DFT results

We ran HSE06 on interstitial iron (Fe_i) in zinc-blende gallium antimonide (remark: this charge state isn't settled) and found that its Fe–Ga nearest-neighbour bond length for charge +1 is 2.64 Å.